Computed values

hexagonal palladium silicide (Pd2Si) (space group P-62m, hexagonal), Ni impurity, chemical-potential range limited by precipitation of the pure elements or by vacancies forming spontaneously, without other compounds as competing phases / RPBE on r²SCAN geometries (remark: the same calculation in r2SCAN missed its lab check) / equilibrium activation energy for diffusion by the Pd vacancy mechanism, relative to its most stable site (Pd-rich limit): 2.80 eV / Q (V_Pd mechanism, equilibrium, Si-rich, from the most stable site): 1.43 eV